formula, space group, functional, shear modulus μ [GPa], Young's modulus of elasticity [GPa]
monoclinic LiTeO2Br, P21/m, DFT (r2SCAN), 18, 46
monoclinic Cu2HgSiSeS3, Cm, DFT (r2SCAN), 29, 76.9
hexagonal trinickel nitride, P6322, DFT (r2SCAN), 80, 213
KLiS, P4/nmm, DFT (r2SCAN), 19, 47
hexagonal RbHgBi, P63/mmc, r²SCAN+rVV10, 12, 30
orthorhombic TKP, Pnma, DFT (r2SCAN), 21, 55
Heusler Co2TaAl, -, DFT (r2SCAN), 121, 305
monoclinic LaMg2Cu2, C2/m, DFT (r2SCAN), 23, 61
orthorhombic BaCaMgP2, Cmc21, DFT (r2SCAN), 31, 77
orthorhombic Ga2SiSe, Pna21, r²SCAN+rVV10, 38, 95
MnFe3Si4, R3, DFT (r2SCAN), 115, 292
gamma-Na2BeF4, Pnma, r²SCAN+rVV10, 23, 59